First-principles data

tantalum cobalt boride Ta3Co20B6 (Fm-3m)
functional: r2SCAN
Ta-projected spin moment magnitude from a calculation with spin-orbit coupling: 0.22 μ_B
total spin magnetic moment with spin-orbit coupling: 22.81 μB per formula unit

VSb3P6O24 (R3)
functional: r2SCAN+U
V-projected spin moment magnitude from a calculation with spin-orbit coupling: 1.56 μ_B
total spin magnetic moment with spin-orbit coupling: 2.00 μB per formula unit

thallium vanadium fluoride Tl2VF5 (C2/c)
functional: r2SCAN+U
V-projected spin moment magnitude from a calculation with spin-orbit coupling: 1.52 μ_B

Sc-Hf-Fe compound ScHfFe4 (F-43m)
functional: r2SCAN
Sc-projected spin moment magnitude from a calculation with spin-orbit coupling: 0.65 μ_B
Hf-projected spin moment magnitude from a calculation with spin-orbit coupling: 0.72 μ_B
Fe-projected spin moment magnitude from a calculation with spin-orbit coupling: 2.48 μ_B
total spin magnetic moment with spin-orbit coupling: 7.02 μB per formula unit

NiPtCu3 (Pnma)
functional: r2SCAN
Ni-projected spin moment magnitude from a calculation with spin-orbit coupling: 0.47 μ_B
total spin magnetic moment with spin-orbit coupling: 0.49 μB per formula unit

CrNiPt2 (Pmmm)
functional: r2SCAN
Cr-projected spin moment magnitude from a calculation with spin-orbit coupling: 2.92 μ_B
Ni-projected spin moment magnitude from a calculation with spin-orbit coupling: 0.79 μ_B

TaV2Pd8 (C2/m)
functional: r2SCAN
V-projected spin moment magnitude from a calculation with spin-orbit coupling: 1.77 μ_B

EuAcMg2 (P4/mmm)
functional: r2SCAN
Eu-projected spin moment magnitude from a calculation with spin-orbit coupling: 7.01 μ_B

potassium neptunium tantalum oxide KNpTaO6 (Imma)
functional: r2SCAN+U
Np-projected spin moment magnitude from a calculation with spin-orbit coupling: 0.97 μ_B

europium gold aluminum silicide EuAu2AlSi (P4/nmm)
functional: r2SCAN
Eu-projected spin moment magnitude from a calculation with spin-orbit coupling: 6.72 μ_B

lead chromium fluoride Pb2CrF7 (P2_1/c)
functional: r2SCAN+U
Cr-projected spin moment magnitude from a calculation with spin-orbit coupling: 2.38 μ_B
total spin magnetic moment with spin-orbit coupling: 3.00 μB per formula unit

Li3YPu2S6 (C2/m)
functional: r2SCAN
Pu-projected spin moment magnitude from a calculation with spin-orbit coupling: 4.53 μ_B

cesium silver neptunium bromide Cs4Ag3NpBr12 (Im-3m)
functional: r2SCAN+U
Np-projected spin moment magnitude from a calculation with spin-orbit coupling: 2.85 μ_B
total spin magnetic moment with spin-orbit coupling: 2.88 μB per formula unit

Mn2CoSb (Imm2)
functional: r2SCAN
Mn-projected spin moment magnitude from a calculation with spin-orbit coupling: 3.68 μ_B
Co-projected spin moment magnitude from a calculation with spin-orbit coupling: 1.72 μ_B

vanadium tungsten ruthenium boride VW2Ru5B2 (P4/mbm)
functional: r2SCAN
V-projected spin moment magnitude from a calculation with spin-orbit coupling: 0.64 μ_B

manganese protactinium neptunium oxide MnPaNpO6 (C2/c)
functional: r2SCAN+U
Mn-projected spin moment magnitude from a calculation with spin-orbit coupling: 4.24 μ_B
Np-projected spin moment magnitude from a calculation with spin-orbit coupling: 1.68 μ_B
total spin magnetic moment with spin-orbit coupling: 6.86 μB per formula unit

francium copper chloride FrCu2Cl6 (C2/m)
functional: r2SCAN+rVV10
Cu-projected spin moment magnitude from a calculation with spin-orbit coupling: 0.29 μ_B

bismuth iron indium oxide Bi2FeInO6 (R3)
functional: r2SCAN+U
Fe-projected spin moment magnitude from a calculation with spin-orbit coupling: 3.96 μ_B

thallium magnesium chromium fluoride TlMgCrF6 (Ima2)
functional: r2SCAN+U
Cr-projected spin moment magnitude from a calculation with spin-orbit coupling: 2.39 μ_B

NiSbS (P21/c)
functional: r2SCAN
Ni-projected spin moment magnitude from a calculation with spin-orbit coupling: 0.27 μ_B

U2N2Po (I4/mmm)
functional: r2SCAN
U-projected spin moment magnitude from a calculation with spin-orbit coupling: 1.49 μ_B
total spin magnetic moment with spin-orbit coupling: 3.78 μB per formula unit

lanthanum cerium iodide LaCeI5 (P2_1/m)
functional: r2SCAN+rVV10
La-projected spin moment magnitude from a calculation with spin-orbit coupling: 0.18 μ_B
Ce-projected spin moment magnitude from a calculation with spin-orbit coupling: 1.31 μ_B
total spin magnetic moment with spin-orbit coupling: 1.99 μB per formula unit

FeK2TeO6 (R-3m)
functional: r2SCAN+U
Fe-projected spin moment magnitude from a calculation with spin-orbit coupling: 3.74 μ_B
O-projected spin moment magnitude from a calculation with spin-orbit coupling: 0.12 μ_B

CoSn3(PO4)4 (Pm)
functional: r2SCAN+U
Co-projected spin moment magnitude from a calculation with spin-orbit coupling: 2.62 μ_B

sodium lead plutonium iodide Na2PbPuI8 (P2/m)
functional: r2SCAN+U
Pu-projected spin moment magnitude from a calculation with spin-orbit coupling: 4.24 μ_B

sodium barium neptunium oxide NaBa3NpO6 (R-3c)
functional: r2SCAN+U
Np-projected spin moment magnitude from a calculation with spin-orbit coupling: 1.75 μ_B
total spin magnetic moment with spin-orbit coupling: 1.91 μB per formula unit

niobium vanadium antimonide Nb2VSb (P4_2/mmc)
functional: r2SCAN
V-projected spin moment magnitude from a calculation with spin-orbit coupling: 1.18 μ_B

CuHgGeF6 (C2)
functional: r2SCAN
Cu-projected spin moment magnitude from a calculation with spin-orbit coupling: 0.53 μ_B
total spin magnetic moment with spin-orbit coupling: 0.59 μB per formula unit

Sc-Tl compound ScTl (P4/mmm)
functional: r2SCAN
Sc-projected spin moment magnitude from a calculation with spin-orbit coupling: 0.42 μ_B

Cs2ZnNp2S6 (C2/m)
functional: r2SCAN+rVV10
Np-projected spin moment magnitude from a calculation with spin-orbit coupling: 2.76 μ_B

thallium indium uranium iodide Tl2InUI6 (R3)
functional: r2SCAN+U
U-projected spin moment magnitude from a calculation with spin-orbit coupling: 2.75 μ_B
total spin magnetic moment with spin-orbit coupling: 2.90 μB per formula unit

Ta-V compound Ta3V (Cmcm)
functional: r2SCAN
V-projected spin moment magnitude from a calculation with spin-orbit coupling: 1.54 μ_B